Ni3Co (space group Cmmm), neutral Ni on the Co site (Ni_Co), 32-atom cell, Co-rich by DFT-PBEsol → E_f -0.08 eV
Al2InSe2S, 2D sheet by DFT-PBEsol → calculated electronic band gap 1.95 eV
Hg2GeO4 (space group Fddd), 2D sheet, 1 layer by HSE06@PBE → calculated electronic band gap 4.14 eV
(11-20)-oriented Sn2GeSeTe2 surface (space group P3m1), 4.3 Å film by DFT (r2SCAN) → ionization potential 4.92 eV
NiPt4W2Si5 (space group Pm) by DFT (LDA) → density of states N(E) averaged over approximately EF ± 0.4 eV 0.443 states/eV per atom
(11-20)-oriented ordered CdS0.5Se0.5 surface (space group P3m1), 6.3 Å film by HSE06@PBE → conduction band minimum below the vacuum level 3.79 eV
ordered Ga0.5Al0.5As0.375Sb0.625 (space group P1), substitutional Hg on the Ga site (Hg_Ga) (site 1 of 4), 1 in 8 by DFT-PBE → substitution energy E_sub 0.88 eV
Al5In3Ga2As10 (space group Pm) by DFT (r2SCAN) → average volume per atom 24.4 Å³/atom
AlIn2YO6 (space group R3) by DFT-PBE (remark: doubtful: it includes the strain energy of another functional's geometry) → formation enthalpy -2.33 eV per atom
GeIn2Te4, neutral Ge on the In site (Ge_In) in a sheet, 28-atom cell by DFT-PBEsol (remark: doubtful) → workfunction 5.20 eV
ordered Sn0.5Si1.5GeN4 (space group Pm) by DFT-PBEsol → me* 0.37 m₀
NiPtSi (space group P3m1) by PET-OMat-S (machine-learned potential) → Hill shear modulus 56.30 GPa, polycrystalline Young's modulus (Hill) 151.7 GPa, elastic modulus C11 286.7 GPa, elastic modulus C12 157.1 GPa, elastic modulus C13 130.4 GPa, elastic modulus C33 164.0 GPa
CuAl (space group P4/mmm) by revPBE → density of states N(E) averaged over approximately EF ± 0.4 eV 0.296 states/eV per atom
HfNbCN (space group R3m), neutral Hf-on-Nb antisite, 28-atom cell by DFT (r2SCAN) → density of states N(E) averaged over approximately EF ± 0.4 eV 0.277 states/eV per atom
ordered Sn0.125Si0.875 (space group P-43m), neutral missing Sn atom (V_Sn), 32-atom cell, Si-rich by PET-OMat-S (machine-learned potential) → E_f 3.79 eV
BiSbSe2Te (space group R3m) by r²SCAN+D3(BJ) (remark: doubtful: it includes the strain energy of another functional's geometry) → formation enthalpy -0.26 eV per atom
Zr, (111) thin film, about 10 Å thick, with Ta for the outermost Zr by DFT (r2SCAN) → density of states N(E) averaged over approximately EF ± 0.2 eV 1.668 states/eV per atom
Al4GaInN6 (space group Cm), neutral missing Al atom (V_Al) (site 1 of 4), 24-atom cell, from the pure elements by SevenNet-l3i5 (machine-learned potential) → E_f 9.48 eV
(11-20)-oriented Nb2C surface (space group P-3m1), 7.8 Å film by DFT-PBE → nearest-neighbor distance averaged over all atoms 2.119 angstrom, separation of the film's two opposite outermost atomic planes 6.095 angstrom, shortest interatomic contact 2.084 angstrom
tetragonal LaC2, substitutional S on the C site (S_C), 1 in 16 by DFT-PBEsol → density of states N(E) averaged over approximately EF ± 0.4 eV 0.311 states/eV per atom
ZnSe by hybrid DFT (HSE06) → calculated electronic band gap 2.50 eV [measured: band gap 2.7 eV (bulk)]
(1 0 0)-oriented VTa surface (space group P2_1/m), 11.0 Å film by DFT-PBE → nearest-neighbor distance averaged over all atoms 2.622 angstrom, separation of the film's two opposite outermost atomic planes 9.782 angstrom, shortest interatomic contact 2.571 angstrom
(1 1 0)-oriented AlAs surface, 8.1 Å film by HSE06+D3(BJ) → conduction band minimum below the vacuum level 3.98 eV [measured: AlAs (zincblende, F-43m): electron affinity 3.5 eV (298 K)]
SnAu2S3 (space group Cc), neutral S on the Au site (S_Au) (site 1 of 2), 36-atom cell, from the pure elements by r²SCAN+D3(BJ)-ATM (remark: doubtful: it includes the strain energy of another functional's geometry) → E_f 1.40 eV